potassium calcium bromide (KCaBr3) [Pnma, #62], (010) surface plane, KBr termination above Br, from the bulk band edges by r²SCAN+rVV10 => electron affinity 1.13 eV
bismuth aluminum sulfide (BiAlS3) [P2_1/c, #14], (10-1) surface plane, S termination above S and S, from the bulk band edges by HSE06 => electron affinity 3.92 eV
BaCaCr2O8 [P-3m1], (10-10) surface, ending in O (out of CrO2) over CrO (out of CrO2) and 2 O, from the bulk band edges by r2SCAN => electron affinity 5.69 eV
MoSeS [P-3m1, #164], (0001) surface plane, S termination above Mo, from the bulk band edges by r²SCAN+rVV10 => electron affinity 4.75 eV
copper indium aluminum selenide (Cu4In3AlSe8) [P1, #1], (001) surface plane, Cu termination above Se, from the bulk band edges by r2SCAN => electron affinity 4.77 eV
Ge2SeS [P2_1/m, #11], (001) surface plane, Ge termination above Se, from the bulk band edges by r²SCAN+rVV10 => electron affinity 3.69 eV
defect chalcopyrite ZnGa2Se4, (110) surface plane, a half layer of GaSe2 termination above Se, from the bulk band edges by HSE06 => electron affinity 4.36 eV
barium palladium oxide (BaPd2O3) [I4_1/amd, #141], (110) surface plane, a half layer of Pd termination above BaO3, from the bulk band edges by HSE06 => electron affinity 2.84 eV
calcium gallium oxide (CaGa4O7) [C2/c, #15], (111) surface plane, O termination above Ca, Ga and O, from the bulk band edges by r2SCAN => electron affinity 3.45 eV
Sr3BCNCl2 [Pnma, #62], (101) surface plane, a half layer of Sr termination above C, a half layer of Sr and Cl, from the bulk band edges by HSE06 => electron affinity 0.68 eV
Zn3Te2Se [Cc, #9], (010) surface plane, Zn2TeSe termination above Zn2TeSe, from the bulk band edges by r²SCAN+rVV10 => electron affinity 3.79 eV
CuInSeS [Cc], (11-1) surface, ending in Cu over Se, from the bulk band edges by r2SCAN => electron affinity 4.91 eV
Ba3SrF8 [I4/mmm], (112) surface, ending in F over 3 F, from the bulk band edges by r2SCAN => electron affinity 0.60 eV
gamma-In2Se3 [P61], (10-10) surface, ending in Se over In2Se3, from the bulk band edges by r²SCAN+rVV10 => electron affinity 4.54 eV [lab value: In2Se3 (α): electron affinity = 3.6 eV (nanostructure, 57 nm thick nanosheet)]
Sr2AgIrO6 [P-1], (001) surface, ending in Sr2O2 over O and AgIrO2, from the bulk band edges by r2SCAN => electron affinity 3.12 eV
ZnGaON [Pca2_1, #29], (100) surface plane, ZnGaON termination above ZnGaON, from the bulk band edges by r2SCAN => electron affinity 4.36 eV
calcium bismuth oxide (CaBi2O4) [C2/m, #12], (001) surface plane, O termination above Bi, from the bulk band edges by r2SCAN => electron affinity 3.61 eV
LaCuO2 [P63/mmc], (10-12) surface, ending in half a plane of O over half a plane of O and CuO, from the bulk band edges by HSE06 => electron affinity 1.62 eV
palmierite-type Sr3V2O8, (0001) surface plane, Sr termination above 3 O, from the bulk band edges by r2SCAN => electron affinity 0.59 eV
LiMgInMo3O12 [P-1, #2], (001) surface plane, 3 O termination above In, from the bulk band edges by HSE06 => electron affinity 4.02 eV
magnesium molybdenum nitride (Mg3MoN3) [Cmcm, #63], (001) surface plane, Mg3MoN3 termination above Mg3MoN3, from the bulk band edges by r2SCAN => electron affinity 3.40 eV
Cd2Ge2As3P [C2, #5], (110) surface plane, a half layer of As termination above Cd, from the bulk band edges by HSE06 => electron affinity 3.80 eV
weberite-type Ag2NiGaF7, (110) surface plane, a half layer of F termination above F and F, from the bulk band edges by r²SCAN+U => electron affinity 4.89 eV
ScIn(PO4)2 [I-4m2], (100) surface, ending in 2 O over ScInP2O4, from the bulk band edges by HSE06 => electron affinity 3.24 eV